1. orthorhombic TaTiCo3Al3 [#25]: DFT-PBEsol (remark: without LO-TO splitting) ω_max(Γ) 396 cm-1
2. tetragonal Pb2VO4 [#139]: DFT (r2SCAN) (remark: without LO-TO splitting) ω_max(Γ) 526 cm-1
3. triclinic C10H16O5 [#1], under 1 GPa: r2SCAN+D3(BJ) (remark: without LO-TO splitting) ω_max(Γ) 3484 cm-1
4. LiPO2 [P21/m]: MACE-MPA-0+D3(BJ) (machine-learned potential) (remark: without LO-TO splitting) ω_max(Γ) 1092 cm-1